crystal  symmetry  method  energy of mixing from Nb and Ag in the Im-3m structure [meV/atom]
NbAg  Pm-3m  r2SCAN-L  564.0